Computed values

Co5CuAg6 (Cmmm) / DFT (PBEsol) / DOS near EF (about ±0.4 eV): 1.081 states/eV per atom / spin polarisation near the Fermi level: -73.91 % / G_Hill: 50.78 GPa / polycrystalline Young's modulus (Hill): 136.4 GPa / largest local magnetic moment (spin contribution): 1.831 μ_B / Hill-averaged Poisson ratio: 0.343
VPd5 (Cmmm) / MEAM (force field) / lowest Γ-point phonon frequency excluding acoustic modes (imaginary reported as negative): 122.0 cm-1
Tl3SeO4F (I4/mcm) / SevenNet-l3i5 (machine-learned potential) (remark: without LO-TO splitting) / highest-frequency Γ mode without LO–TO splitting: 782 cm-1
TlSbF6 (R-3) / HSE06 hybrid DFT / ΘD (elastic): 135.0 K